{"formula": "Ca1 La2 Rh2", "sg": "P4/mbm, no. 127", "xc": "DFT (r2SCAN)", "field gradient Vzz (Ca) [×10²¹ V/m²]": 2.90, "field gradient's asymmetry (Ca)": 0.00, "quadrupole coupling size (Ca) [MHz]": 2.86, "highest NQR line (Ca) [MHz]": 0.612, "field gradient Vzz (La) [×10²¹ V/m²]": 3.93, "field gradient's asymmetry (La)": 0.84}
{"formula": "Hf5 In6 Ti1", "sg": "Immm, no. 71", "xc": "DFT (r2SCAN)", "field gradient Vzz (Ti) [×10²¹ V/m²]": 3.31, "field gradient's asymmetry (Ti)": 0.20, "quadrupole coupling size (Ti) [MHz]": 19.8, "highest NQR line (Ti) [MHz]": 4.22}
{"formula": "Ni5 Sn1 Te2", "sg": "I4/mmm, no. 139", "xc": "r2SCAN+rVV10", "field gradient Vzz (Sn) [×10²¹ V/m²]": -2.85, "field gradient's asymmetry (Sn)": 0.00, "field gradient Vzz (Te) [×10²¹ V/m²]": -8.71, "field gradient's asymmetry (Te)": 0.00}
{"formula": "Ca1 F6 Ru1", "sg": "R-3, no. 148", "xc": "DFT (r2SCAN)", "field gradient Vzz (Ca) [×10²¹ V/m²]": -1.13, "field gradient's asymmetry (Ca)": 0.11, "quadrupole coupling size (Ca) [MHz]": 1.12, "highest NQR line (Ca) [MHz]": 0.240, "field gradient Vzz (Ru) [×10²¹ V/m²]": 25.0, "field gradient's asymmetry (Ru)": 0.05}